Computed values

Q: What does DFT-r2SCAN give for Lu2O3 [R-3]?
A: The density is 9.175 g/cc, the mean distance to the closest neighbouring atom is 2.175 Å, the lattice parameter a is 5.686 Å, the lattice parameter c is 15.44 Å and the average nearest-neighbor distance at the 6-coordinate Lu site is 2.243 Å.
Experimentally, Lu2O3 (Ia-3) has a density of 9.4 g/cm³ (powder).

Task: estimate the DFT-r2SCAN result for Hf₂OSn₂ [P4/mmm].
Answer: density 10.41 g/cc, mean distance to the closest neighbouring atom 2.434 Å, lattice parameter a 4.856 Å, lattice parameter c 4.127 Å and average nearest-neighbor distance at the 2-coordinate Sn site 2.428 Å

Q: What does DFT-PBEsol give for Fe2GaV [Fm-3m]?
A: The density is 8.586 g/cc, the mean distance to the closest neighbouring atom is 2.444 Å and the V–neighbour distance averaged over the 8 closest atoms is 2.444 Å.

Task: estimate the DFT-r2SCAN result for CuNiScZn [F4̄3m].
Answer: density 6.950 g/cc, mean distance to the closest neighbouring atom 2.623 Å, lattice parameter a 6.058 Å and average nearest-neighbor distance at the 8-coordinate Sc site 2.623 Å

Task: estimate the DFT-r2SCAN result for Ga3BNP3 [Cm].
Answer: density 4.292 g/cc, mean distance to the closest neighbouring atom 1.993 Å, lattice parameter a 11.68 Å, length of lattice vector b 3.548 Å, lattice parameter c 6.185 Å and conventional unit-cell parameter β 99.24 deg

Task: estimate the DFT-r2SCAN result for Ag₂Hf₃Pd [P4/mmm].
Answer: density 12.49 g/cc, mean distance to the closest neighbouring atom 2.904 Å, lattice parameter a 3.459 Å, lattice parameter c 9.528 Å and d_avg (Hf site to first-shell neighbours) 3.062 Å

Task: estimate the DFT-PBEsol result for Li₂Mg [Cmcm].
Answer: density 1.044 g/cc, mean distance to the closest neighbouring atom 2.929 Å, lattice parameter a 4.882 Å, length of lattice vector b 10.13 Å, lattice parameter c 4.910 Å and average nearest-neighbor distance at the 14-coordinate Mg site 3.173 Å

Task: estimate the DFT-PBEsol result for BaCdPt2In [F222].
Answer: density 10.76 g/cc, mean distance to the closest neighbouring atom 2.838 Å and Cd–neighbour distance averaged over the 4 closest atoms 2.766 Å